Simulation summary

intermetallic HfAu6In (space group C2/m), neutral gold-on-indium antisite defect (Au_In), 32-atom supercell, referenced to the pure elements; WC (remark: doubtful: it includes the strain energy of another functional's geometry); formation enthalpy 0.63 eV
YAg8Al4 (space group C2/m), Zn substituting for Al, 1 in 8; DFT-PBEsol; length of lattice vector a 10.57 angstrom; length of lattice vector b 9.163 angstrom; length of lattice vector c 5.283 angstrom; mean distance between the dopant and its 10 nearest neighbours 2.702 angstrom; relative change in mean atomic volume -0.344 %
intermetallic Pd4Ag (space group Immm), (110) surface, thickness t = 9.0 Å; PET-OMAD-S (machine-learned potential); γ_surf 1.41 J/m²
hexagonal Pt3U, (0001) surface, thickness t = 5.0 Å; DFT-PBEsol; net magnetization 0.38 μB/atom